BaRuIrAs2 (I-4m2) by PET-OMAD-S (machine-learned potential) -> elastic constant C44 29.60 GPa, Poisson's ratio (Hill average) 0.287, longitudinal speed of sound in a polycrystal 3.877 km/s, transverse speed of sound in a polycrystal 2.119 km/s, elastic Debye temperature 255.0 K
W5TaN6 (P3m1) by PET-OMat-S (machine-learned potential) -> elastic constant C44 49.76 GPa, Poisson's ratio (Hill average) 0.381, longitudinal speed of sound in a polycrystal 5.398 km/s, transverse speed of sound in a polycrystal 2.367 km/s, elastic Debye temperature 346.6 K